GaIn3Sb4 (Amm2), +3.6% uniaxial strain along [010], other dimensions held; SevenNet-l3i5 (machine-learned potential); strain energy per atom 7.313 meV atom⁻¹; uniaxial stress (+ tensile, − compressive) 1.827 GPa
PdPtSi2 (Pmn21, no. 31), +1.6% (001) biaxial strain; PET-OMat-S (machine-learned potential); strain energy per atom 5.691 meV atom⁻¹; half-trace of the in-plane stress tensor (compression negative) 3.620 GPa